Simulation summary

We ran r²SCAN on the (10-10) facet of hexagonal Co2 Ga3 Ti3 (P-62m, hexagonal) (22.8 Å thin film) and found that its surface energy is 2.48 J/m2.

When the (010) surface of V2Rh3 (Immm) (7.1 Å film) is calculated with PBEsol, the surface energy is 3.00 J/m2.